First-principles data

Task: estimate the r2SCAN result for a-Al2O3/a-SiO2 interface with a nearby oxygen vacancy (5.9 Å from interface 2 in a-SiO2, coordinated by 2 Si) (remark: one site in one model; not converged with the cell's size; the same calculation in HSE06 missed its lab check).
Answer: trap energy E_T − E_V for the +2/0 transition, with respect to the a-Al2O3 valence band 0.97 eV